Calculated properties

Q: What does RPBE on r2SCAN+rVV10 geometries give for one Sr atom on free-standing monolayer 1H-MoSe2 with a vacancy of one Mo and three of its Se neighbours (cut from the upper face) (remark: the same calculation in r2SCAN+rVV10 missed its lab check)?
A: The −ΔE_ads at the most stable site, relative to the free atom is 3.19 eV, the transition-state energy for penetration relative to the free atom is -1.71 eV, the energy relative to an adatom on the pristine sheet at its deepest site is -2.78 eV and the saddle-point energy for permeation through the sheet, relative to an adatom on the pristine sheet is -1.30 eV.

Q: What does RPBE on rescaled r2SCAN geometries give for the Mo-C pair (Mo on Ru's site and interstitial C) in Ru (P63/mmc) (96-site supercell, 3.60 Å apart, sharing 2 host neighbours, C beside 6 Ru) (remark: not checked against measurements)?
A: The binding energy of the complex (positive if association is favoured) is 0.037 eV.

Task: estimate the PBEsol on rescaled r2SCAN geometries result for the Mo-O pair (Mo on Al's site and interstitial O) in Al (Fm-3m) (108-site supercell, 4.31 Å apart, sharing 1 host neighbour, O beside 4 Al) (remark: not checked against measurements; may not be converged with the k-mesh).
Answer: binding energy of the complex (positive if association is favoured) 0.047 eV

Task: estimate the PBEsol on rescaled r2SCAN geometries result for the Al_Si–Al_Si defect pair in nickel monosilicide (Pnma) (MnP-type structure, 96-site supercell, pair separation 2.98 Å, lattice-site separation 3.16 Å, 2 shared host neighbors) (remark: not checked against measurements).
Answer: binding energy of the complex (positive if association is favoured) 0.008 eV

Task: estimate the PBEsol on rescaled r2SCAN geometries result for the O_Ir–S_Ir defect pair, with both O and S off-center, in iridium (Fm-3m) (108-site cell, pair separation 3.86 Å (lattice sites 3.85 Å apart), no host neighbours in common, CN(O–Ir) = 3, CN(S–Ir) = 4) (remark: the same calculation in r2SCAN missed its lab check on indium's pairs in Cu and Ag; may include binding to the vacancies beside the guests).
Answer: binding energy of the complex (positive if association is favoured) 0.118 eV

Task: estimate the RPBE on r2SCAN+rVV10 geometries result for isolated Re atom on a suspended pristine 1T-SnS2 monolayer (remark: the same calculation in r2SCAN+rVV10 missed its lab check; a lower state that displaces an atom of the sheet isn't counted).
Answer: −ΔE_ads at the most stable site, relative to the free atom 5.12 eV

Task: estimate the rev-vdW-DF2 on r2SCAN+rVV10 geometries result for one Au atom on free-standing monolayer 1H-MoTe2 with two Te vacancies, one in each face and as close as they can be (remark: the same calculation in r2SCAN+rVV10 missed its lab check; at its deepest site the atom has taken the place of one Mo, which it pushed off).
Answer: −ΔE_ads at the most stable site, relative to the free atom 2.80 eV and energy relative to an adatom on the pristine sheet at its deepest site -1.53 eV

Task: estimate the PBEsol on rescaled r2SCAN geometries result for the Ge-O pair (Ge on Cu's site and interstitial O) in Cu (Fm-3m) (108-site supercell, 1.87 Å apart, sharing no host neighbours, O beside 5 Cu) (remark: not checked against measurements).
Answer: binding energy of the complex (positive if association is favoured) -0.063 eV

Task: estimate the RPBE on r2SCAN+rVV10 geometries result for lone cadmium atom on a free-standing one-layer 1H-MoSe2 membrane with one missing Se atom in the top face (remark: the same calculation in r2SCAN+rVV10 missed its lab check).
Answer: −ΔE_ads at the most stable site, relative to the free atom -0.28 eV, transition-state energy for penetration relative to the free atom 5.08 eV, energy relative to an adatom on the pristine sheet at its deepest site 0.12 eV and saddle-point energy for permeation through the sheet, relative to an adatom on the pristine sheet 4.92 eV

Task: estimate the RPBE on r2SCAN+rVV10 geometries result for Cs adatom on free-standing single-layer 1T-PtSe2 with a V_Pt monovacancy (remark: the same calculation in r2SCAN+rVV10 missed its lab check; a much deeper state that heals the lattice may be missing).
Answer: −ΔE_ads at the most stable site, relative to the free atom 2.29 eV and energy relative to an adatom on the pristine sheet at its deepest site -0.75 eV

Q: What does rev-vdW-DF2 on r2SCAN+rVV10 geometries give for one Zr atom on substrate-free monolayer 1H-WS2 with a W-centred vacancy complex that includes all six S neighbours, three from each face (remark: the same calculation in r2SCAN+rVV10 missed its lab check; the empty opening is metastable)?
A: The −ΔE_ads at the most stable site, relative to the free atom is 9.42 eV, the transition-state energy for penetration relative to the free atom is -9.19 eV, the energy relative to an adatom on the pristine sheet at its deepest site is -6.92 eV and the saddle-point energy for permeation through the sheet, relative to an adatom on the pristine sheet is -6.70 eV.

Q: What does PBEsol on rescaled r2SCAN geometries give for a pair of substitutional titanium (replacing aluminum) and interstitial oxygen atoms in ruthenium aluminide (Pm-3m) (CsCl prototype, 108-site cell, d = 3.43 Å, non-overlapping host neighbour shells, O neighbours: 2 Al + 2 Ru) (remark: not checked against measurements)?
A: The binding energy of the complex (positive if association is favoured) is -0.058 eV.

Q: What does DFT (r2SCAN) give for the F-N pair (F off-centre on a vacant Mo site and interstitial N) in Mo (Im-3m) (108-site supercell, 2.51 Å apart, sharing no host neighbours, F beside 5 Mo, N beside 5 Mo) (remark: not checked against measurements; may include binding to the vacancy beside F; the interaction reaches far, so further shells and periodic images may matter)?
A: The binding energy of the complex (positive if association is favoured) is 1.903 eV.

Task: estimate the RPBE on r2SCAN+rVV10 geometries result for lone cesium atom on a free-standing one-layer 1H-MoTe2 membrane with one missing Te atom in the top face (remark: the same calculation in r2SCAN+rVV10 missed its lab check).
Answer: −ΔE_ads at the most stable site, relative to the free atom 1.90 eV, transition-state energy for penetration relative to the free atom 2.40 eV, energy relative to an adatom on the pristine sheet at its deepest site -0.94 eV and saddle-point energy for permeation through the sheet, relative to an adatom on the pristine sheet 3.36 eV

Q: What does r2SCAN+rVV10 give for one Ta atom on unsupported 1H-MoS2 monolayer at 4% biaxial tensile strain with a closest pair of S vacancies split between the two faces (remark: this method missed its lab check)?
A: The −ΔE_ads at the most stable site, relative to the free atom is 7.46 eV, the transition-state energy for penetration relative to the free atom is -5.64 eV, the relative energy of the deepest site (zero: Ta atom in its bulk) is 0.84 eV, the E_f of the penetration transition state (μ_Ta = bulk Ta) is 2.67 eV, the energy relative to an adatom on the pristine sheet at its deepest site is -3.77 eV and the saddle-point energy for permeation through the sheet, relative to an adatom on the pristine sheet is -1.95 eV.

Task: estimate the rev-vdW-DF2 on r2SCAN+rVV10 geometries result for Zn adatom on free-standing 1L 1H-MoSe2 with one top-face Se atom exchanged for O (remark: the same calculation in r2SCAN+rVV10 missed its lab check).
Answer: −ΔE_ads at the most stable site, relative to the free atom 0.31 eV, transition-state energy for penetration relative to the free atom 3.61 eV, energy relative to an adatom on the pristine sheet at its deepest site -0.16 eV and saddle-point energy for permeation through the sheet, relative to an adatom on the pristine sheet 3.76 eV